| Compound | Method | Remark | Thermochemical reaction threshold ΔE(0 K) [eV] |
|---|---|---|---|
| the gas-phase dissociative electron attachment e⁻ + HfCl2(OMe)2 → HfCl2(OMe)⁻ + OCH3 | B2GP-PLYP-D3(BJ)//ωB97X-D3(BJ) | not checked against measurements | 4.40 |
| gas-phase dissociative ionization e⁻ + GeH2(iPr) → GeH(iPr)⁺ + H + 2 e⁻ | ωB97M-V//ωB97X-D3(BJ) | not checked against measurements | 10.26 |
| gas-phase dissociative ionization e⁻ + MoCpMe(CO)3 → MoMe(CO)3⁺ + Cp + 2 e⁻ | PBE0-D3(BJ)//ωB97X-D3(BJ) | not checked against measurements | 11.39 |
| gas-phase dissociative ionization e⁻ + Ni(MeCp) → Ni⁺ + MeCp + 2 e⁻ | B2GP-PLYP-D3(BJ)//ωB97X-D3(BJ) | not checked against measurements | 10.40 |